Computed values

Q: What does optB88-vdW give for MgHg$_3$RhNi (C2/m, monoclinic) (at 4 GPa)?
A: The density of states within about 0.2 eV of the Fermi level is 0.432 states/eV per atom.

Task: estimate the MACE-MPA-0 (machine-learned potential) result for MgScTiCSn (Pmmm) (+2.25% uniaxial strain along [010]) (remark: without LO-TO splitting).
Answer: highest zone-center phonon 423 cm⁻¹

Q: What does HSE06 give for Ba4Pt2ZnCuSb4 (Imm2) (-2% uniaxial strain along [001])?
A: The density of states within about 0.4 eV of the Fermi level is 0.135 states/eV per atom, the energy relative to the unstrained cell is 3.394 meV/atom and the uniaxial stress, positive in tension is -1.889 GPa.

Task: estimate the r2SCAN result for LaHgSi (P63/mmc).
Answer: volume 24.9 Å³ per atom